Relaxed structures from a DFT study of Pt on Si's site next to Te on Si's site in Si (Fd-3m)

They can include metastable forms, forms that only their symmetry keeps from distorting, and reference structures, such as a clean host or a free molecule. Many lattices were held, and may come from another functional. Learned potentials proposed many of the starting structures, and made any amorphous part.

A supercell with the defect (1 Pt, 214 Si and 1 Te atoms, charge +1, net moment 1 μB), relaxed in HSE06:
216
Lattice="16.3327 0 0 0 0 16.3327 0 -16.3327 0" pbc="T T T"
Si 6.082 -15.625 0.641
Si 11.76 -4.943 0.578
Pt 8.89 -2.01 0.645
Si 11.548 -15.653 0.651
Si 0.68 -15.648 0.678
Si 3.396 -12.923 0.67
Si 8.839 -12.932 0.669
Si 14.292 -12.927 0.676
Si 0.695 -10.219 0.677
Si 6.124 -10.209 0.68
Si 11.569 -10.216 0.678
Si 3.404 -7.483 0.684
Si 8.851 -7.499 0.69
Si 14.338 -7.534 0.676
Si 0.687 -4.769 0.68
Si 6.117 -4.725 0.678
Si 3.394 -2.035 0.674
Si 14.312 -2.045 0.685
Si 7.421 -0.726 1.893
Si 4.748 -14.279 2.033
Si 10.205 -14.297 2.023
Si 15.654 -14.286 2.037
Si 2.045 -11.573 2.041
Si 7.485 -11.573 2.037
Si 12.928 -11.577 2.04
Si 4.759 -8.854 2.04
Si 10.209 -8.864 2.045
Si 2.039 -6.132 2.044
Si 7.456 -6.142 2.018
Si 4.736 -3.406 2.045
Si 15.669 -3.406 2.045
Si 2.038 -0.679 2.039
Si 12.948 -0.656 2.008
Si 15.679 -8.88 2.051
Si 13.013 -6.206 2.081
Te 10.323 -3.531 2.171
Si 8.837 -15.718 3.307
Si 3.404 -15.654 3.396
Si 14.299 -15.644 3.405
Si 0.686 -12.934 3.402
Si 6.127 -12.941 3.391
Si 11.562 -12.939 3.395
Si 3.407 -10.218 3.404
Si 8.843 -10.218 3.405
Si 14.295 -10.224 3.404
Si 0.691 -7.5 3.408
Si 6.113 -7.497 3.41
Si 11.575 -7.52 3.412
Si 3.389 -4.769 3.408
Si 14.329 -4.775 3.414
Si 0.687 -2.04 3.407
Si 6.12 -2.039 3.361
Si 8.733 -4.956 3.595
Si 11.761 -1.938 3.583
Si 7.489 -14.333 4.72
Si 2.045 -14.295 4.763
Si 12.927 -14.29 4.759
Si 4.77 -11.58 4.762
Si 10.208 -11.579 4.761
Si 15.657 -11.579 4.766
Si 2.051 -8.857 4.769
Si 7.486 -8.856 4.767
Si 12.941 -8.868 4.777
Si 10.24 -6.209 4.849
Si 4.757 -6.126 4.765
Si 15.672 -6.141 4.78
Si 2.039 -3.406 4.771
Si 7.456 -3.379 4.781
Si 13.013 -3.442 4.845
Si 4.766 -0.684 4.754
Si 10.182 -0.667 4.769
Si 15.657 -0.682 4.765
Si 0.684 -15.652 6.123
Si 6.127 -15.659 6.111
Si 11.57 -15.647 6.126
Si 8.845 -12.955 6.1
Si 3.404 -12.933 6.122
Si 14.293 -12.936 6.125
Si 0.683 -10.213 6.127
Si 6.123 -10.215 6.124
Si 11.568 -10.223 6.131
Si 3.407 -7.492 6.131
Si 14.295 -7.493 6.133
Si 0.69 -4.769 6.139
Si 6.113 -4.771 6.136
Si 8.851 -2.05 6.137
Si 3.405 -2.044 6.122
Si 8.84 -7.537 6.175
Si 11.575 -4.773 6.159
Si 14.338 -2.037 6.173
Si 4.767 -14.293 7.476
Si 10.204 -14.291 7.485
Si 15.654 -14.295 7.484
Si 2.044 -11.572 7.486
Si 7.487 -11.581 7.474
Si 12.934 -11.577 7.49
Si 4.769 -8.851 7.489
Si 10.216 -8.876 7.516
Si 15.657 -8.853 7.492
Si 2.051 -6.13 7.495
Si 7.487 -6.127 7.495
Si 12.94 -6.137 7.507
Si 4.759 -3.401 7.494
Si 10.209 -3.406 7.503
Si 15.678 -3.412 7.519
Si 2.044 -0.68 7.482
Si 7.483 -0.68 7.484
Si 12.927 -0.683 7.489
Si 8.844 -15.652 8.846
Si 14.289 -15.65 8.844
Si 3.402 -15.65 8.837
Si 0.68 -12.93 8.844
Si 6.122 -12.929 8.838
Si 11.567 -12.932 8.847
Si 3.402 -10.208 8.846
Si 6.124 -2.041 8.848
Si 8.841 -10.218 8.857
Si 14.292 -10.21 8.85
Si 0.683 -7.487 8.852
Si 6.124 -7.486 8.853
Si 11.568 -7.492 8.863
Si 3.406 -4.765 8.857
Si 8.844 -4.766 8.858
Si 14.294 -4.765 8.863
Si 0.695 -2.038 8.858
Si 11.57 -2.039 8.855
Si 2.042 -14.289 10.201
Si 7.482 -14.284 10.2
Si 12.93 -14.291 10.206
Si 4.764 -11.566 10.204
Si 10.209 -11.565 10.205
Si 15.653 -11.57 10.209
Si 2.044 -8.847 10.211
Si 7.487 -8.835 10.219
Si 12.934 -8.849 10.216
Si 4.77 -6.123 10.218
Si 10.208 -6.122 10.219
Si 15.655 -6.127 10.217
Si 2.045 -3.401 10.213
Si 7.485 -3.398 10.212
Si 12.928 -3.401 10.216
Si 4.759 -0.674 10.2
Si 10.205 -0.678 10.21
Si 15.65 -0.678 10.202
Si 0.672 -15.645 11.558
Si 6.116 -15.641 11.555
Si 11.566 -15.646 11.567
Si 3.399 -12.923 11.562
Si 8.841 -12.912 11.551
Si 14.287 -12.927 11.567
Si 0.679 -10.206 11.569
Si 6.122 -10.2 11.567
Si 11.568 -10.207 11.57
Si 3.403 -7.482 11.572
Si 8.845 -7.462 11.595
Si 14.292 -7.486 11.575
Si 0.685 -4.763 11.572
Si 6.127 -4.752 11.58
Si 11.562 -4.756 11.578
Si 3.395 -2.032 11.562
Si 8.839 -2.031 11.572
Si 14.291 -2.038 11.567
Si 4.756 -14.283 12.921
Si 10.206 -14.259 12.899
Si 15.651 -14.285 12.924
Si 2.042 -11.563 12.927
Si 7.482 -11.56 12.923
Si 12.93 -11.566 12.931
Si 4.767 -8.837 12.931
Si 10.205 -8.846 12.93
Si 15.653 -8.845 12.934
Si 2.044 -6.123 12.934
Si 12.926 -6.12 12.929
Si 4.746 -3.395 12.918
Si 10.205 -3.384 12.937
Si 15.655 -3.397 12.924
Si 2.028 -0.673 12.917
Si 7.473 -0.659 12.916
Si 12.932 -0.672 12.927
Si 7.489 -6.082 12.972
Si 8.833 -15.6 14.241
Si 3.374 -15.633 14.272
Si 14.291 -15.646 14.286
Si 0.672 -12.919 14.284
Si 6.115 -12.916 14.28
Si 11.567 -12.928 14.286
Si 3.401 -10.198 14.288
Si 8.846 -10.207 14.29
Si 14.288 -10.205 14.289
Si 0.683 -7.484 14.291
Si 6.126 -7.472 14.298
Si 11.569 -7.487 14.286
Si 3.404 -4.758 14.293
Si 14.298 -4.766 14.284
Si 0.681 -2.039 14.287
Si 6.08 -2.003 14.264
Si 11.546 -2.012 14.294
Si 8.836 -4.668 14.357
Si 2.028 -14.278 15.645
Si 7.473 -14.276 15.631
Si 12.933 -14.287 15.645
Si 4.759 -11.56 15.646
Si 10.205 -11.571 15.648
Si 15.649 -11.562 15.649
Si 10.182 -6.131 15.639
Si 2.038 -3.401 15.65
Si 12.948 -3.368 15.629
Si 4.721 -0.657 15.628
Si 15.655 -0.673 15.645
Si 10.149 -0.619 15.594
Si 2.044 -8.842 15.653
Si 7.483 -8.846 15.65
Si 12.927 -8.849 15.655
Si 4.764 -6.117 15.656
Si 15.657 -6.126 15.654
Si 7.417 -3.256 15.698
